DFT results

When WS2 (P63/mmc) is measured, the formation enthalpy is -62 kcal/mol (298 K). When WS2 (tungsten(IV) sulfide) (space group R-3m, no. 166) is calculated with DFT-LDA (remark: doubtful: it includes the strain energy of another functional's geometry), the ΔE_f is -0.81 eV/atom.
We ran DFT (PBEsol) on La2Pd2Ga4SiGe (space group Pmm2, no. 25) (superlattice, 1/1 stacking) and found that its ΔE_f is -0.76 eV/atom.